Task: estimate the r²SCAN result for the (110) surface of YbSn3 [Pm-3m] (ending in 2 Sn over YbSn).
Answer: vacuum work function 4.15 eV

Task: estimate the r²SCAN result for a (001)-oriented double perovskite NaNd2IrO6 surface (1.5 O (out of 2 O) termination above NaIr, from the bulk band edges) (remark: 4f levels left out).
Answer: ionisation energy 4.84 eV

Task: estimate the r2SCAN with HSE06 band edges result for fluorine on the oxygen site (F_O) in BaAg2MgV2O8 [P-3, trigonal] (Wyckoff position 2d (1/3, 2/3, 0.98), in equilibrium with the host's decomposition products) (remark: further charges may be stable).
Answer: energy of defect formation with the Fermi level at the gap centre 1.39 eV

Q: What does r2SCAN+rVV10 give for a (001)-oriented ZnMnAl4Se8 surface [P-4, tetragonal] (a half layer of Al termination above 2 Se and MnAl, from the bulk band edges)?
A: The ionisation energy is 7.29 eV.

Task: estimate the r2SCAN+rVV10 with HSE06 band edges result for Pb on Bi's site in BiSbTe3 [P2/m].
Answer: charge-state transition level (−1/0) referenced to the VBM 0.00 eV and charge-state transition level (−1/0) under the CBM 0.63 eV

Q: What does r²SCAN give for W3O7(PO4) [P212121, orthorhombic]?
A: The P–O nearest-neighbor distance is 1.52 Å and the W–O nearest-neighbor distance is 1.82 Å.

Q: What does r²SCAN give for a random alloy of TixSc1−xRh3 (x = 0.25) [Pm-3m, cubic]?
A: The E_f is -0.65 eV per atom.

Q: What does r2SCAN with HSE06 band edges give for Rb vacancy in RbTmP4O12 [P21/c] (remark: further charges may be stable)?
A: The number of unpaired spins in charge state 0 is 1 and the number of unpaired spins in charge state -1 is 0.00.